DFT results

Crystal & Symmetry & System & Functional & Remark & Result \\
\hline
LuZrSb & I4/mmm, #139 & (100) surface plane, film 8.5 angstroms in thickness & r2SCAN & - & density of states within about 0.2 eV of the Fermi level 1.077 states/eV per atom \\
LiAgF4 & P21/c & - & HSE06@PBE & - & theoretical band gap 3.74 eV \\
Fe$_{5}$Co$_{2}$Pt$_{2}$Ni & P2/m, #10 & - & revPBE & - & density of states within about 0.4 eV of the Fermi level 0.760 states/eV per atom; spin polarisation near the Fermi level -60.40 %; largest spin moment on one atom 2.934 μB \\
NaAgTiWO$_{6}$ & R3, #146 & - & PBE & - & highest zone-centre vibration of the computed cell 888.3 cm⁻¹; energy of mixing from Na2TiWO6 and Ag2TiWO6 in the R3 structure 0.208 meV/atom; shear modulus (Hill average) 28.94 GPa; Young's modulus (Hill average) 80.10 GPa; elastic constant C11 195.7 GPa; elastic constant C12 96.16 GPa \\
WMoO$_{4}$ & Cm, #8 & - & r2SCAN+D3(BJ) & - & volume 11.3 Å³/atom \\
YSc$_{2}$In$_{2}$N$_{5}$ & Imm2, #44 & (010) surface plane, film 4.6 angstroms in thickness & LDA & - & electron affinity 3.12 eV \\
AlCu & P4/mmm, #123 & (110) surface plane, film 11.8 angstroms in thickness & PBE & - & work function 4.43 eV \\
MoNbSe$_{4}$ & P-6m2, #187 & neutral Mo antisite on the Nb site, periodic cell with 24 atoms & rev-vdW-DF2 & - & mean outward shift of the defect site's first shell of neighbours -0.038 Å; largest shift of a host atom 0.062 Å \\
3R-NbS$_{2}$ & - & 2D form, 1-layer & optB88-vdW & - & formation energy -1.20 eV/atom \\
PbZnSSe & P6$_{3}$mc, #186 & (10-10) surface plane, film 10.2 angstroms in thickness & LDA & - & theoretical smallest direct gap 1.267 eV \\
In2Sb2S3Te3 & Cm & sheet, 1 layer & PBE+D3(BJ) & doubtful & ionization energy 5.15 eV \\
WNb₂CN₂ & P3m1 & (112̄0)-oriented surface, film thickness 7.4 Å & MACE-MPA-0 (machine-learned potential) & - & surface energy 2.27 J/m2 \\
Co7AuIn4 & P2/m & Al substituting for In (next to 1 Au, 10 Co and 3 In), 1 in 8 & r2SCAN & - & substitution energy -1.44 eV \\
InGa3Se4 & P3m1 & neutral In-on-Ga antisite (site 1 of 3), 32-atom cell, from the pure elements & PET-OMat-S+D3(BJ) (machine-learned potential) & - & formation energy 0.14 eV \\
W2S3Se & P3m1 & - & HSE06@PBE & - & theoretical widest gap near the Fermi level 1.321 eV; theoretical gap between filled and empty levels 1.321 eV \\
MgHfN$_{2}$ & I-42d, #122 & (110) surface plane, film 3.4 angstroms in thickness & PET-OMAD-S (machine-learned potential) & - & surface energy 1.73 J/m2 \\
Co$_{2}$NiSi$_{6}$ & P-3m1, #164 & neutral Co antisite on the Ni site, periodic cell with 36 atoms & PBEsol & - & mean outward shift of the defect site's first shell of neighbours -0.028 Å; largest shift of a host atom 0.031 Å \\
Mg$_{3}$Cd$_{3}$SeTe$_{5}$ & P3m1, #156 & substitutional Ga on the Mg site (site 2 of 3), sublattice concentration 1/9 & r2SCAN & - & lattice constant a 4.558 Å; lattice constant c 22.26 Å; mean distance from the doped site to its 4 nearest neighbours 2.792 Å; change in volume per atom 0.108 % \\
karrooite (MgTi$_{2}$O$_{5}$) & Cmcm, #63 & (001) surface plane, film 10.1 angstroms in thickness & PBE & - & electron affinity 3.93 eV \\
GaBSb$_{2}$ & R3m, #160 & (11-20) surface plane, film 8.0 angstroms in thickness & PBEsol & - & mean distance to the nearest neighbour 2.344 Å; distance between the film's outermost nuclei 7.184 Å; shortest distance between two atoms 2.233 Å \\
tetragonal ZrO$_{2}$ & - & (100) surface plane, film 9.1 angstroms in thickness & PBE & - & mean distance to the nearest neighbour 2.065 Å; distance between the film's outermost nuclei 7.391 Å; shortest distance between two atoms 2.015 Å \\
ScAuSi & P-6m2, #187 & - & r2SCAN & doubtful: the average over energy may be far from the value at the Fermi level itself, and can even change the other way & density of states within about 0.4 eV of the Fermi level 0.394 states/eV per atom \\
Mo$_{4}$STe$_{7}$ & Pm, #6 & 2D form, 1-layer & PBE+D3(BJ) & doubtful & work function 4.37 eV \\
Tl$_{2}$Ga$_{2}$Se$_{3}$Te & P3m1, #156 & substitutional Mg on the Tl site (next to 3 Te and 1 Tl), 12.5% Mg doping & PBE+D4 & - & theoretical gap between filled and empty levels 0.000 eV \\